At the DFT-LDA level, C1 I2 Sc2 (space group R-3m) (relaxed from R-3m) shows a ΔEf of -1.32 eV/atom.